With r2SCAN + a Boltzmann size-effect model, we obtain for Ni2ZnGe (Fm-3m) ((110) top surface, current along [1-10], single crystal with fully diffuse surfaces) (remark: not checked against measurements; its bulk resistivity comes from a calculation that missed its lab check) a line resistivity at 295 K (5 nm CD, aspect ratio 1) of 30.0 micro-ohm cm, a line resistivity at 295 K (10 nm CD, aspect ratio 1) of 22.1 micro-ohm cm and a line resistivity at 295 K (20 nm CD, aspect ratio 1) of 18.0 micro-ohm cm.

With PBEsol (partly with r2SCAN force constants) + T-matrix and Boltzmann transport, we obtain for a molybdenum substitutional in cubic C (Fd-3m) (q = +1, S = 1/2, n_def = 1 × 10²⁰ cm⁻³, no scattering by free electrons or holes) (remark: the same calculation in r2SCAN missed its lab check on dopants that give free carriers; leaves out scattering by the defect's spin or reorientation; rough, as its electronic state depends on the k-points; sensitive to a small gap between the defect's levels) a κ_L (300 K, defect mass perturbation only) of 557 W m-1 K-1 and a LTC at 300 K with the defect modelled solely by changes in interatomic force constants of 380 W m-1 K-1.

Calculations on AlMe2Cl adsorbed on GaN(0001), with H on three in four of the top Ga atoms (adsorbed without dissociation, 0.95/nm²) with RPBE-D3//r2SCAN+rVV10 (remark: not checked against measurements; the slab has an unscreened polarization field; a bond of the surface opens) yield an adsorption energy referenced to ½ [Me2AlCl]2 of -0.89 eV.

Calculations on substitutional lanthanum on the aluminum site in α-Al2O3 (R-3c) (charge +2, spin 1, about C1 symmetry, nucleus: Al with 6 O at 1.78 to 2.07 Å, 2.0 Å from the atom with the most spin, mean of 2 alike) with r2SCAN on HSE06 geometries yield a ²⁷Al nuclear quadrupole coupling constant (NQCC) of 5.70 MHz and a site spin magnetisation (Voronoi-cell integration) of -0.006 electrons.